According to the spin-polarised Bethe-Salpeter equation (on G0W0's levels from HSE06), Ni<sub>3</sub>InIO<sub>8</sub> in R-3m has a lowest crystal-field (d-d) exciton energy calculated with the BSE of 0.80 eV.